Simulation summary

MoHfSi₂C₄ (P3m1, no. 156), W_Mo defect, substituted fraction x = 1/4 by r2SCAN → density of states within about 0.4 eV of the Fermi level 0.230 states/eV per atom
GaInN₂ (P3m1, no. 156), Vac_In⁰ defect (site 2 of 3), vs. pure elements, 36 atoms/cell by PBE → formation energy 5.9 eV
Sc2In2AlN5 (Imm2) by PET-MAD-S 1.6 (machine-learned potential) (remark: without LO-TO splitting) → highest zone-center phonon 690 cm-1
ZnCdMg₂O₄ (Cm, no. 8), In_Cd defect (site 2 of 2), substituted fraction x = 1/4 by revPBE (remark: doubtful: it includes the strain energy of another functional's geometry) → substitution energy 0.2 eV
GeSi4 (R3m), neutral Si vacancy (site 4 of 8), 40-atom cell by PBE → theoretical gap between filled and empty levels 0.000 eV
L12-ordered PtFe₃, (111) face, d_slab = 8.6 Å by revPBE → work function 4.6 eV
Zn₅Hg₃S₈ (P3m1, no. 156) by HSE06@PBE → theoretical widest gap near the Fermi level 1.424 eV, theoretical gap between filled and empty levels 1.424 eV
cadmium tin arsenide (R-3m, no. 166), (11-20) face, d_slab = 8.0 Å by r2SCAN → surface energy 0.5 J/m2